First-principles data

PBEsol predicts that the (11-20) Cu2Pt surface [#164] (thickness t = 4.0 Å) (remark: doubtful: it includes the strain energy of another functional's geometry) has a surface energy γ of 2.3 J/m^2.

PBEsol predicts that the (11-20) SnRbCsF6 surface [#156] (thickness t = 12.4 Å) has a surface energy γ of 0.3 J/m^2.

AM05 predicts that the (001) surface of TiSiO4 [P21] (4.8 Å film) (remark: doubtful: it includes the strain energy of another functional's geometry) has a surface energy γ of 1.2 J/m^2.

PBEsol predicts that the (010) surface of Sc4InN5 [Immm] (6.8 Å film) has a surface energy γ of 1.2 J/m^2.

SevenNet-l3i5 (machine-learned potential) predicts that the (11-20) TiSiC2 surface [#160] (thickness t = 4.8 Å) has a surface energy γ of 1.8 J/m^2.

PBE gives the (11-20) ordered Mg0.5Zn0.5Te surface [#156] (thickness t = 6.7 Å) a surface energy γ of 0.2 J/m^2.

LDA predicts that the (001) surface of NiCu [C2/m] (8.4 Å film) has a surface energy γ of 2.4 J/m^2.

revPBE gives the (110) Ca3BN3 surface [#123] (thickness t = 5.1 Å) (remark: doubtful: it includes the strain energy of another functional's geometry) a surface energy γ of 0.6 J/m^2.

r2SCAN predicts that the (11-20) surface of NiAs-type CrTe [P63/mmc] (6.1 Å film) (remark: doubtful: it includes the strain energy of another functional's geometry) has a surface energy γ of 0.5 J/m^2.

PET-MAD-S 1.6 (machine-learned potential) predicts that the (010) Ga2BaAs2 surface [#14] (thickness t = 19.7 Å) has a surface energy γ of 0.8 J/m^2.

MACE-MPA-0 (machine-learned potential) predicts that the (100) Ni2Co3Si10 surface [#12] (thickness t = 11.0 Å) has a surface energy γ of 1.6 J/m^2.

PBE gives the (11-20) AgYF4 surface [#166] (thickness t = 6.0 Å) a surface energy γ of 0.3 J/m^2.

LAK predicts that the (100) Ru2Sb2TeS surface [#4] (thickness t = 11.9 Å) (remark: doubtful: it includes the strain energy of another functional's geometry) has a surface energy γ of 0.8 J/m^2.

PET-OMAD-S (machine-learned potential) gives the (100) MoTa surface [#65] (thickness t = 8.1 Å) a surface energy γ of 3.3 J/m^2.

PBEsol gives the (100) NiPtGe2 surface [#31] (thickness t = 7.2 Å) a surface energy γ of 1.5 J/m^2.

PET-MAD-S 1.6 (machine-learned potential) gives the (001) surface of PtPdTe4 [P21/c] (13.3 Å film) a surface energy γ of 0.2 J/m^2.

PBEsol predicts that the (010) surface of HfNb2TiC4 [C2/m] (6.3 Å film) has a surface energy γ of 3.6 J/m^2.

MACE-MPA-0+D3(BJ) (machine-learned potential) gives the (010) Al2In2N3P surface [#8] (thickness t = 5.3 Å) a surface energy γ of 1.4 J/m^2.

MACE-MPA-0 (machine-learned potential) predicts that the (110) ordered Zr0.5Ti0.5Si2 surface [#22] (thickness t = 6.4 Å) has a surface energy γ of 1.9 J/m^2.

r2SCAN+D3(BJ)-ATM predicts that the (001) NbLiO3 surface [#15] (thickness t = 19.6 Å) (remark: doubtful: it includes the strain energy of another functional's geometry) has a surface energy γ of 2.5 J/m^2.

SevenNet-0 (machine-learned potential) gives the (100) ordered W0.5Mo0.5 surface [#65] (thickness t = 11.1 Å) a surface energy γ of 4.2 J/m^2.

PBEsol predicts that the (110) Ni2PtFe surface [#47] (thickness t = 8.4 Å) has a surface energy γ of 2.1 J/m^2.

PBEsol predicts that the (010) ordered Ta0.5Nb0.5As surface [#44] (thickness t = 6.9 Å) has a surface energy γ of 2.5 J/m^2.

PBEsol gives the (11-20) surface of CoPtSi4 [R-3m] (3.9 Å film) a surface energy γ of 1.6 J/m^2.

PBE predicts that the (010) monoclinic Ga2S3 surface [#9] (thickness t = 12.8 Å) (remark: doubtful: it includes the strain energy of another functional's geometry) has a surface energy γ of 0.5 J/m^2.

r2SCAN predicts that the (101) surface of CaCo2As2 [I4/mmm] (7.5 Å film) (remark: doubtful: it includes the strain energy of another functional's geometry) has a surface energy γ of 1.2 J/m^2.

In the lab, Co (Fm-3m) shows a mean surface energy of 1.95 J/m² (solid-vapour, near melting point). MEAM (force field) predicts that the (001) face-centered cubic Co surface (thickness t = 7.0 Å) has a surface energy γ of 2.1 J/m^2.

PBEsol gives the (110) zinc-blende ZnS surface [#216] (thickness t = 9.5 Å) a surface energy γ of 0.5 J/m^2.

PET-OMAD-S (machine-learned potential) predicts that the (001) B20 NiSi surface (thickness t = 9.0 Å) has a surface energy γ of 1.0 J/m^2.

PBE gives the (110) half-Heusler SnAuSc surface (thickness t = 11.3 Å) (remark: doubtful: it includes the strain energy of another functional's geometry) a surface energy γ of 1.3 J/m^2.

Experiment gives Fe (Im-3m) a mean surface energy of 2.1 J/m² (generally measured just below the melting point). PBE predicts that the (111) bcc Fe surface [#229] (thickness t = 8.9 Å) (remark: doubtful: it includes the strain energy of another functional's geometry) has a surface energy γ of 3.0 J/m^2.

MACE-MPA-0 (machine-learned potential) predicts that the (110) δ′-Ti2N surface (thickness t = 7.3 Å) has a surface energy γ of 2.5 J/m^2.